Calculated properties

We ran HSE on Y2V2O7 (Fd-3m) (+2.25% biaxial strain in the (111) plane, other dimensions held) and found that its magnetic moment is 0.18 μB/atom. We ran HSE06+D3(BJ) on C8H5NiS5 (#4) and found that its magnetic moment is 0.05 μB/atom. When FeCo2Ni2 (#160) (-0.75% biaxial strain in the (0001) plane) is calculated with HSEsol (remark: doubtful: the run may have ended in a false, metastable or unconverged electronic or spin state), the magnetic moment is 1.67 μB/atom. We ran r2SCAN+rVV10 on CaMnCl4 (#10) and found that its magnetic moment is 0.83 μB/atom. When Ti4Ir2Co4NiPtAl4 (#121) (+2% uniaxial strain along [001]) is calculated with GGA-PBEsol, the magnetic moment is 0.19 μB/atom. We ran r²SCAN on RbGdSeS (#10) and found that its magnetic moment is 1.75 μB/atom. When Nb2WReS8 (#25) (on the lattice of Nb2WReSe8) is calculated with LDA, the magnetic moment is 0.00 μB/atom. We ran GGA-PBEsol on Co2Ni3Pd3 (#10) and found that its magnetic moment is 0.82 μB/atom. We ran HSE on PtNi3Cu2 (#164) and found that its magnetic moment is 0.49 μB/atom. We ran HSE on IrCoAl2 (#123) (+3% biaxial strain in the (001) plane) and found that its magnetic moment is 0.14 μB/atom. When Pd4Mn5 (#71) is calculated with r²SCAN (remark: not the ground state; doubtful: it relaxed to a cell whose proportions differ from the given one's by over 8%), the magnetic moment is 2.41 μB/atom. When lithium iron dioxide (LiFeO2) (#141) (spins up-down-up-down) is calculated with r²SCAN, the magnetic moment is 0.00 μB/atom. When PuGe (#62) (+0.5% biaxial strain in the (100) plane) is calculated with GGA-PBEsol, the magnetic moment is 2.91 μB/atom. We ran r²SCAN on Ir3Co4 (#71) (at 9 GPa) and found that its magnetic moment is 1.34 μB/atom. When Cu4HfGeO8 (#12) is calculated with GGA-PBEsol, the magnetic moment is 0.27 μB/atom. We ran GGA-PBEsol on U3Sb4 (I-43d) and found that its magnetic moment is 0.85 μB/atom. In experiments on it, the saturation moment per atom is 0.686 μB (Th3P4 type). When Cr3Pt12Al (#123) is calculated with WC, the magnetic moment is 0.48 μB/atom. We ran LDA on Ru2CoNi2Al3 (#160) (+3% uniaxial strain along [1-100]) and found that its magnetic moment is 0.27 μB/atom. We ran SCAN+rVV10 on KNiSbBr2Cl4 (#5) and found that its magnetic moment is 0.22 μB/atom. We ran WC on TaCo4Au (#216) (remark: doubtful) and found that its magnetic moment is 0.46 μB/atom. When LaNi2S4 (#88) (spins ferromagnetic) is calculated with HSE, the magnetic moment is 0.14 μB/atom. We ran WC on Lu3FeO6 (#36) and found that its magnetic moment is 0.50 μB/atom. We ran r²SCAN on Fe3Ni5 (#166) and found that its magnetic moment is 1.50 μB/atom. We ran MS1 on GdCN2F (#63) (on the lattice of LaCN2F) and found that its magnetic moment is 1.40 μB/atom. When MnFe2Ga (P4/mmm) is calculated with GGA-PBEsol, the magnetic moment is 1.48 μB/atom. When MnRh3Ga2 (#164) (spins up-up-down-down) is calculated with OFR2, the magnetic moment is 0.00 μB/atom. We ran HSE on SrCo2O3 (#65) (+2.25% shear strain between [001] and [010]) (remark: doubtful) and found that its magnetic moment is 0.33 μB/atom. We ran HSE03 on Ru3Ge (#225) and found that its magnetic moment is 0.96 μB/atom. When Cu4FeSi2S7 (#5) is calculated with GGA-PBEsol (remark: not the ground state), the magnetic moment is 0.29 μB/atom. When Cr7S8 (C2/m) (on the lattice of Cr7Se8) is calculated with GGA-PBEsol, the magnetic moment is 1.58 μB/atom. When Rb2FeF5 (#123) (-1.5% uniaxial strain along [001]) is calculated with HSE, the magnetic moment is 0.00 μB/atom. We ran r²SCAN on SnTa2TiO8 (#10) (at 7.5 GPa) and found that its magnetic moment is 0.10 μB/atom.